According to r2SCAN+rVV10, AgSnSe₂ (I4₁/amd, no. 141) has a calculated energy band gap of 0.00 eV.